DFT results

## Mg7Ti (P-6m2), silver atom occupying a magnesium lattice site (AgMg) (site 1 of 3), substituted fraction x = 1/21
PBE results
substitution energy E_sub: -0.3 eV

## Sb2Se2Te (R3m), two-dimensional crystal, layer count 3
r²SCAN+D3(BJ) results
remark: doubtful: the gap is so narrow that the bands may be crossed or inverted
theoretical minimum direct energy gap: 0.152 eV